Formula	Case	Method	Remark	Result
amorphous InGaZnO_x (In/Ga/Zn molar ratio 5/1/3)	O atom (bonded to 3 In and 1 Zn; 3.19 Å from the defect) at an O vacancy holding one H (charge +1; as H on metal; the missing O was bonded to 3 In and 1 Zn; nearest metals Zn at 1.6 Å, In at 2.1 Å, In at 2.6 Å, Zn at 3.0 Å and In at 3.0 Å)	LAK on r2SCAN geometries	such values missed their lab check; a learned potential made the glass	¹⁷O quadrupolar coupling constant C_Q 1.76 MHz
a-InGaZnO₄	O atom (bonded to 1 In, 1 Ga and 2 Zn at 1.88 to 2.45 Å), defect-free, melt-quenched sample 3	r2SCAN with semicore states	such values missed their lab check; a learned potential made the glass	¹⁷O quadrupolar coupling constant C_Q 1.84 MHz
amorphous In-Ga-Zn oxide (In:Ga:Zn = 1:2:1)	O atom (bonded to 2 Ga and 1 Zn; 3.69 Å from the defect) at an O vacancy (charge 0; the missing O was bonded to 2 Ga and 1 Zn; nearest metals Ga at 1.5 Å, Ga at 1.6 Å, Zn at 2.1 Å, Zn at 3.4 Å and Ga at 3.5 Å)	r²SCAN	such values missed their lab check; a learned potential made the glass	¹⁷O quadrupolar coupling constant C_Q 6.15 MHz; quadrupolar asymmetry 0.55
amorphous In-Ga oxide (In:Ga = 1:1)	O atom (bonded to 1 In and 2 Ga; 3.75 Å from the defect) at interstitial H (charge -1; as a hydroxyl; nearest metals Ga at 2.3 Å, In at 2.5 Å, In at 2.8 Å, In at 3.1 Å and In at 3.4 Å)	HSE06 on r2SCAN geometries	such values missed their lab check; a learned potential made the glass; metals trap two of the electrons, and in HSE06 such forms are almost never as stable as charge +1; includes a lasting rearrangement of the glass	¹⁷O quadrupolar coupling constant C_Q 4.80 MHz
amorphous indium gallium oxide with an atomic In:Ga ratio of 1:5	O atom (bonded to 1 In and 2 Ga; 1.69 Å from the defect) at interstitial H (charge +1; as a hydroxyl; nearest metals Ga at 2.4 Å, Ga at 2.5 Å, In at 2.5 Å, Ga at 2.8 Å and Ga at 2.9 Å)	LAK on r2SCAN geometries	such values missed their lab check; a learned potential made the glass; the sign means little, as η is near 1	¹⁷O quadrupolar coupling constant C_Q 3.58 MHz
amorphous gallium zinc oxide with an atomic Ga:Zn ratio of 1:1	O atom (bonded to 2 Ga and 1 Zn; to 1 Ga and 2 Zn without the defect; 2.02 Å from the defect) at an O vacancy holding one H (charge +1; as H on metal; the missing O was bonded to 2 Ga and 1 Zn; nearest metals Zn at 1.9 Å, Ga at 2.1 Å, Ga at 2.2 Å, Ga at 3.2 Å and Zn at 3.2 Å)	r²SCAN	such values missed their lab check; a learned potential made the glass; the sign means little, as η is near 1	¹⁷O quadrupolar coupling constant C_Q 3.71 MHz; quadrupolar asymmetry 0.97
amorphous gallium zinc oxide with an atomic Ga:Zn ratio of 2:1	O atom (bonded to 1 Ga and 3 Zn; 3.99 Å from the defect) at an O vacancy holding one H (charge +1; as H on metal; the missing O was bonded to 2 Ga and 2 Zn; nearest metals Ga at 1.8 Å, Zn at 2.1 Å, Ga at 2.4 Å, Zn at 2.6 Å and Ga at 3.4 Å)	LAK on r2SCAN geometries	such values missed their lab check; a learned potential made the glass	¹⁷O quadrupolar coupling constant C_Q -4.04 MHz
amorphous InGaZnO_x (In/Ga/Zn molar ratio 3/1/2)	O atom (neighbours Zn at 1.89 Å (which has 5 O), Ga at 2.01 Å (5 O), In at 2.13 Å (5 O), Ga at 2.13 Å (5 O); 3.83 Å from the defect) at an O vacancy holding two H (charge 0; as two H on metals; the missing O was bonded to 2 In and 1 Ga; nearest metals In at 1.8 Å, Ga at 2.1 Å, In at 2.4 Å, Ga at 3.1 Å and Zn at 3.4 Å)	HSE06 on r2SCAN geometries	such values missed their lab check; a learned potential made the glass; includes a lasting rearrangement of the glass	¹⁷O quadrupolar coupling constant C_Q 2.80 MHz; quadrupolar asymmetry 0.45
amorphous indium zinc oxide with an atomic In:Zn ratio of 5:1	O atom (bonded to 2 In and 1 Zn; 2.73 Å from the defect) at interstitial H (charge +1; as a hydroxyl; nearest metals In at 2.4 Å, Zn at 2.5 Å, In at 2.6 Å, Zn at 2.9 Å and In at 3.2 Å)	HSE06 on r2SCAN geometries	such values missed their lab check; a learned potential made the glass; the sign means little, as η is near 1	¹⁷O quadrupolar coupling constant C_Q -4.85 MHz
amorphous InGaZnO_x (In/Ga/Zn molar ratio 2/1/1)	O atom (bonded to 2 In, 1 Ga and 1 Zn at 1.91 to 2.26 Å), defect-free, melt-quenched sample 5	LAK on r2SCAN geometries	such values missed their lab check; a learned potential made the glass; the sign means little, as η is near 1	¹⁷O quadrupolar coupling constant C_Q -2.26 MHz
amorphous indium zinc oxide with an atomic In:Zn ratio of 1:3	O atom (bonded to 1 In and 3 Zn; 3.15 Å from the defect) at an O vacancy holding one H (charge +1; as H on metal; the missing O was bonded to 1 In and 3 Zn; nearest metals Zn at 1.9 Å, Zn at 1.9 Å, Zn at 2.5 Å, In at 2.7 Å and In at 3.3 Å)	r²SCAN	such values missed their lab check; a learned potential made the glass; the structure isn't a minimum in HSE06	¹⁷O quadrupolar coupling constant C_Q -3.00 MHz; quadrupolar asymmetry 0.36
amorphous InGaZnO_x (In/Ga/Zn molar ratio 10/1/1)	O atom (bonded to 2 In, 1 Ga and 1 Zn; 3.67 Å from the defect) at interstitial H (charge +1; as a hydroxyl; nearest metals Zn at 2.2 Å, In at 2.6 Å, In at 2.7 Å, In at 2.8 Å and In at 2.9 Å)	r²SCAN	such values missed their lab check; a learned potential made the glass	¹⁷O quadrupolar coupling constant C_Q -2.80 MHz; quadrupolar asymmetry 0.32
amorphous InGaZnO_x (In/Ga/Zn molar ratio 1/1/2)	O atom (bonded to 1 In and 3 Zn; 3.18 Å from the defect) at an O vacancy (charge +2; the missing O was bonded to 2 In and 2 Zn; nearest metals Zn at 2.0 Å, In at 2.4 Å, In at 2.4 Å, Zn at 3.0 Å and Ga at 3.4 Å)	LAK on r2SCAN geometries	such values missed their lab check; a learned potential made the glass; includes a lasting rearrangement of the glass	¹⁷O quadrupolar coupling constant C_Q 2.26 MHz
amorphous InGaZnO_x (In/Ga/Zn molar ratio 4/2/3)	O atom (bonded to 1 In, 1 Ga and 1 Zn at 1.87 to 2.04 Å), defect-free, melt-quenched sample 6	LAK on r2SCAN geometries	such values missed their lab check; a learned potential made the glass	¹⁷O quadrupolar coupling constant C_Q 4.71 MHz
amorphous InGaZnO_x (In/Ga/Zn molar ratio 3/2/1)	O atom (bonded to 2 In and 2 Ga at 1.90 to 2.41 Å), defect-free, melt-quenched sample 1	HSE06 on r2SCAN geometries	such values missed their lab check; a learned potential made the glass	¹⁷O quadrupolar coupling constant C_Q 3.69 MHz
amorphous In-Zn oxide (In:Zn = 1:5)	O atom (bonded to 1 In and 3 Zn; 3.04 Å from the defect) at an O vacancy holding one H (charge -1; as H on metal; the missing O was bonded to 1 In and 3 Zn; nearest metals Zn at 1.8 Å, Zn at 2.2 Å, In at 2.3 Å, Zn at 2.5 Å and Zn at 3.1 Å)	LAK on r2SCAN geometries	such values missed their lab check; a learned potential made the glass; it may ionize in a larger cell; metals trap two of the electrons, and in HSE06 such forms are almost never as stable as charge +1	¹⁷O quadrupolar coupling constant C_Q -2.52 MHz